DFT results

With RPBE on rescaled PBEsol geometries, we obtain for the Mo impurity on the (111) surface of Ir in Fm-3m, cubic (vicinal (332) face without reconstruction, 12.5 Å terraces separated by close-packed B ledges (triangular microfacets), one Mo solute per 8.1 Å of ledge, incorporated in place of an edge Ir atom) a magnetic moment of Mo of 0.0 μB.